Calculated properties

1. B1 rubidium fluoride: r2SCAN static k value 6.0 [experiment: static permittivity 6.5 (NaCl structure, 300 K)]